{"compound": "freestanding HfO2 membrane with (-111) faces and 2 cation layers, derived from the monoclinic P21/c polymorph", "system": "H2O uptake: 4 per 44 Å² per face", "method": "PBEsol on r²SCAN+rVV10 geometries", "remark": "not checked against measurements; some molecules are loosely bound and turn easily; sensitive to the arrangement of H", "absolute vacuum-level difference between the two surfaces [eV]": 0.00}
{"compound": "T-phase (P42/nmc) ZrO2 (110) film with 6 layers of metal ions and vacuum on both sides", "system": "orientation given for a 3.6 × 3.6 × 5.2 Å bulk cell, each surface with 2 NH in place of 2 O per 26 Å²", "method": "PBEsol on r²SCAN+rVV10 geometries", "remark": "not checked against measurements; it may have no barrier to the lower form; sensitive to the arrangement of H; only metastable", "absolute vacuum-level difference between the two surfaces [eV]": 0.01}